Computed values

Calculations on TiMn₃Co₄ (Im3̄m, #229) with RPA@PBEsol (remark: doubtful: it includes the strain energy of another functional's geometry) yield an alloy formation enthalpy from the Pm3̄m parent compounds TiCo and MnCo of -80.17 meV atom⁻¹.
With DFT (PBEsol), we obtain for the (110) surface of TiRuRhAl (F-43m) (8.5 Å film) a surface energy γ of 2.67 J m⁻².
Calculations on a Ba_Rb center in Rb₂NaHgF₆ (I4/m, #87) (1 out of 6) with vdW-DF3-opt1 (remark: doubtful: it includes the strain energy of another functional's geometry) yield a substitution energy of -5.34 eV.
Calculations on a Hᵢ⁰ center in RbKSe₅ (Cm, #8) (28-atom supercell) with HSE06 hybrid DFT (remark: doubtful: a missing or small moment may come from starting with too little spin, or none) yield a calculated ε(lowest unoccupied) − ε(highest occupied) of 0.000 eV.
With r2SCAN+rVV10, we obtain for a two-dimensional crystal of LuH₂Br an electron affinity of 3.03 eV.
With r2SCAN meta-GGA, we obtain for Co₂AgCu₂Al₅(0 1 0) (Cm, #8) (4.0 Å thin film) an E_vac − EF of 4.43 eV.
With r2SCAN meta-GGA, we obtain for a neutral vanadium interstitial in Ta₄V₂C₃ (P3m1, #156) (36-atom supercell) a maximum host-atom displacement of 1.135 Å.
With HSE06 hybrid DFT, we obtain for Pd₂Au₃Sn₂(1 0 0) (C2/m, #12) (13.8 Å thin film) a D(E) averaged from about 0.2 eV below to about 0.2 eV above EF of 0.207 states/eV per atom.
Calculations on perovskite yttrium orthoscandate(0 0 1) (8.1 Å thin film) with DFT-LDA yield a calculated electronic band gap of 3.51 eV. When YScO3 (phase not stated) is measured, the band gap is 5.8 eV (film, co-sputtered on Ge).
Calculations on a (100)-oriented film of CaIrP (approximately 8 Å thick, indexed in the unit cell of the ordered structure) with HSE06 hybrid DFT yield a D(E) averaged from about 0.2 eV below to about 0.2 eV above EF of 0.372 states/eV per atom.
With HSE12, we obtain for a two-dimensional crystal of ThOI₂ (R3m, #160) (4L) a calculated minimum direct energy gap of 2.757 eV.
Calculations on RbCuTe₃(0 0 1) (C2/c, #15) (11.5 Å thin film) with HSE06 hybrid DFT (remark: doubtful) yield an electron affinity of 4.84 eV.
With r2SCAN meta-GGA, we obtain for the (100) surface of Ta4AlSi (I422) (12.4 Å film) an average nearest-neighbor distance ⟨dNN⟩ of 2.603 Å, a vertical distance between the film's topmost and bottommost nuclei of 10.47 Å and a closest atom–atom distance of 2.535 Å.
Calculations on Li₂PtH₆ (lithium hexahydridoplatinate(IV)) (Fm3̄m, #225) with HSE06 hybrid DFT yield a calculated electronic band gap of 3.88 eV.
Calculations on Ru₄IrRh₃Co₆ (Pm, #6) with DFT (PBEsol) yield an atomic volume of 12.4 Å3/atom.
With vdW-DF2, we obtain for In substituting for Ga (3-fold site) in Sr6Ga5N (R-3c) (1 in 10) (remark: doubtful: it includes the strain energy of another functional's geometry) a substitution energy of 0.09 eV.
Calculations on PdZn₃(1 0 0) (I4/mmm, #139) (9.2 Å thin film) with optB88-vdW (remark: doubtful: it includes the strain energy of another functional's geometry) yield a surface energy γ of 1.30 J m⁻².
With DFT (PBEsol), we obtain for Sr₃HfAl₂O₉ (P3̄m1, #164) a K0 of 161 GPa.
With HSE06 hybrid DFT, we obtain for KZrTe₂(112̄0) (R3m, #160) (6.1 Å thin film) a calculated electronic band gap of 0.00 eV.
With SevenNet-0+D3(BJ) (machine-learned potential), we obtain for a Fᵢ⁰ center in ordered Mg₀.₁₂₅Cd₀.₃₇₅Hg₀.₅Te (Pmm2, #25) (32-atom cell, chemical potentials of the pure elements) an E_f of -2.34 eV.
Calculations on Cs₂Te₃ (Cmc2₁, #36) with DFT (PBEsol) yield a conduction-band effective mass of 0.58 m_e.
Calculations on Nb₄MnFe₅Al₂ (Amm2, #38) with DFT (PBEsol) yield an alloy formation enthalpy from the P63/mmc parent compounds Nb₂Mn₃Al and Nb₂Fe₃Al of -2.262 meV atom⁻¹, a polycrystalline Poisson's ratio ν (Hill average) of 0.282, a longitudinal wave velocity of the polycrystalline aggregate of 6.681 km/s, a S-wave velocity of the polycrystalline material of 3.679 km/s and a Debye temperature derived from elastic moduli of 515.5 K.
With r2SCAN+SOC, we obtain for ordered Hf₀.₈Zr₀.₂C (I4/m, #87) a D(E) averaged from about 0.2 eV below to about 0.2 eV above EF of 0.118 states/eV per atom.
With r2SCAN meta-GGA, we obtain for Ru₂CoCu(112̄0) (P6̄m2, #187) (5.2 Å thin film) a magnetization M of 1.18 Bohr magnetons per atom.
With PET-MAD-S 1.6 (machine-learned potential), we obtain for a neutral W vacancy (next to 6 Mo and 2 W) in Nb2W5Mo5 (C2/m) (36-atom cell, from the pure elements) an E_f of 3.55 eV.
With DFT-LDA, we obtain for cubic SrTiO3 (Pm-3m) a calculated electronic band gap of 1.85 eV. Measurements on SrTiO3 (Pm-3m) find a band gap of 3.2 eV (bulk).
Calculations on a Na_Rh center in Ti₂Rh (I4/mmm, #139) (1 out of 9) with SevenNet-l3i5 (machine-learned potential) yield a substitution energy of 4.25 eV.
Calculations on ordered Mg₀.₇₅Hg₀.₂₅Te₀.₂₅Se₀.₇₅ (R3m, #160) with mBEEF yield an alloy formation enthalpy from the P4̄3m parent compounds Mg₃HgTe₄ and Mg₃HgSe₄ of 12.72 meV atom⁻¹.
With N12, we obtain for In substituting for Si (5-fold site) in La2Pt4CuSi3 (C222) (1 in 9) a D(E) averaged from about 0.4 eV below to about 0.4 eV above EF of 0.532 states/eV per atom.
With DFT (PBEsol), we obtain for a neutral F interstitial in Fr2NiF6 (Fm-3m) (36-atom cell) (remark: doubtful: the moment doesn't fit the electron count, so bands are partly filled on this k-mesh) a total spin magnetic moment of the cell of 0.721 Bohr magnetons and a highest spin magnetic moment among all atomic sites of 0.552 Bohr magnetons.
With DFT-LDA, we obtain for a two-dimensional crystal of ordered WSe₁.₅Te₀.₅ (Pm, #6) (1 ML) (remark: doubtful: it includes the strain energy of another functional's geometry) an enthalpy of formation of -0.29 eV per atom.
With r2SCAN meta-GGA, we obtain for a Mn_Ni center (site 2 of 3) in Hf₂PdNi₃Al₂ (P4̄m2, #115) (1 out of 12) a D(E) averaged from about 0.4 eV below to about 0.4 eV above EF of 0.605 states/eV per atom.